DFT results

CaB2O4 [Pbcn] by r2SCAN+rVV10 → net magnetic moment μ 0.00 μB per atom